r2SCAN run on tetragonal Cd2SnGeP4 [#82] finished: largest shear thickness coupling k2 = 0.3 %, largest clamped film e31f = 0.12 C/m², largest harvesting figure = 0.1 GPa
r2SCAN run on orthorhombic Ca2CdP2 [#36] finished: largest shear thickness coupling k2 = 6.8 %, largest clamped film e31f = 0.80 C/m², largest harvesting figure = 4.1 GPa
r2SCAN run on trigonal Mg2ZnSb2 [#156] finished: largest shear thickness coupling k2 = 16.6 %, largest clamped film e31f = 0.95 C/m², largest harvesting figure = 2.7 GPa
r2SCAN+rVV10 and r2SCAN run on orthorhombic Ba2ScInS5 [#36] finished: largest shear thickness coupling k2 = 0.5 %, largest clamped film e31f = 0.15 C/m², largest harvesting figure = 0.22 GPa
r2SCAN run on Ca3La3(BO3)5 [P63mc] finished: largest shear thickness coupling k2 = 0.0 %, largest clamped film e31f = 0.09 C/m², largest harvesting figure = 0.1 GPa
r2SCAN+rVV10 and r2SCAN run on monoclinic Ag2In2TeS3 [#5] finished: largest shear thickness coupling k2 = 5.2 %, largest clamped film e31f = 0.36 C/m², largest harvesting figure = 1.4 GPa
r2SCAN+U and HSE06 run on tetragonal BaLaCrO4 [#107] finished: largest shear thickness coupling k2 = 5.5 %, largest clamped film e31f = 1.05 C/m², largest harvesting figure = 5.0 GPa
r2SCAN run on Li4TaNb3O12 [R3] finished: largest shear thickness coupling k2 = 47.4 %, largest clamped film e31f = 4.32 C/m², largest harvesting figure = 44.1 GPa
r2SCAN+rVV10 and r2SCAN run on orthorhombic CuGaTeSe [#24] finished: largest shear thickness coupling k2 = 0.1 %, largest clamped film e31f = 0.08 C/m², largest harvesting figure = 0.1 GPa
r2SCAN run on tetragonal HfTi2Pt4Sb4 [#121] finished: largest shear thickness coupling k2 = 0.4 %, largest clamped film e31f = 0.21 C/m², largest harvesting figure = 0.25 GPa
r2SCAN+rVV10 and r2SCAN run on InGeAsS [P3m1] finished: largest shear thickness coupling k2 = 1.3 %, largest clamped film e31f = 0.11 C/m², largest harvesting figure = 0.17 GPa
r2SCAN+rVV10 and r2SCAN run on monoclinic InAlTe3 [#9] finished: largest shear thickness coupling k2 = 1.0 %, largest clamped film e31f = 0.20 C/m², largest harvesting figure = 0.37 GPa
r2SCAN+rVV10 and r2SCAN run on monoclinic KTbGeS4 [#4] finished: largest shear thickness coupling k2 = 1.1 %, largest clamped film e31f = 0.18 C/m², largest harvesting figure = 0.39 GPa
r2SCAN run on Ba2Lu2O5 [Ima2] finished: largest shear thickness coupling k2 = 2.5 %, largest clamped film e31f = 0.89 C/m², largest harvesting figure = 4.4 GPa
r2SCAN+U and HSE06 run on orthorhombic BaFe2O4 [#36] finished: largest shear thickness coupling k2 = 3.1 %, largest clamped film e31f = 0.47 C/m², largest harvesting figure = 2.2 GPa